Simulation summary

Crystal & System & Method & Remark & Result \\
\hline
V_O–N complex near the a-La$_2$O$_3$/a-HfO$_2$ interface & 0.5 Å into the a-HfO$_2$ from interface 1 & HISS & one site in one model; a metastable level in HSE06; the same calculation in HSE06 missed its lab check & E(0/-1) − E$_V$, with E$_V$ of amorphous La$_2$O$_3$ 2.08 eV \\
V_O–H complex near the a-La$_2$O$_3$/a-SiO$_2$ interface & 1.8 Å into the a-La$_2$O$_3$ from interface 1 & HISS & one site in one model; a metastable level in HSE06; the passivant doesn't stay bonded at the defect; a nearby site is lower; a lower state of another sort isn't counted; includes a wider rearrangement of the stack; an unsure charge correction; the same calculation in HSE06 missed its lab check & E(+2/+1) − E$_V$, with E$_V$ of amorphous La$_2$O$_3$ 2.41 eV \\